a-InGaZnO4 cooled at a rate of 270 × 10¹² K/s, Zn atom (bonded to 4 O; 3.28 Å from the defect) at an O vacancy (charge 0; the missing O was bonded to 2 In and 2 Zn; nearest metals In at 1.4 Å, Zn at 2.0 Å, Zn at 2.0 Å, Zn at 3.3 Å and Ga at 3.3 Å)
functional: r2SCAN
remark: such values missed their lab check; a learned potential made the glass; the structure isn't a minimum in HSE06; includes a lasting rearrangement of the glass
⁶⁷Zn quadrupolar coupling constant C_Q: -14.8 MHz
EFG tensor asymmetry: 0.50